DFT results

Crystal	Space group	Functional	Remark	Result
hexagonal Mg-Pd-Al compound Mg<sub>2</sub>PdAl	P6<sub>3</sub>/mmc	DFT (PBEsol)	-	DOS within ~0.2 eV of E<sub>F</sub> 0.322 states/eV per atom; isotropic shear modulus μ (Hill approximation) 43.71 GPa; polycrystalline Young's modulus (Hill) 111.1 GPa; elastic modulus C<sub>11</sub> 151.9 GPa; elastic modulus C<sub>12</sub> 71.20 GPa; elastic modulus C<sub>13</sub> 46.19 GPa
tetragonal Ga<sub>6</sub>P<sub>2</sub>As<sub>3</sub>Sb	P-4m2	HSE06 hybrid DFT	without LO-TO splitting	top zone-centre optical mode 364 1/cm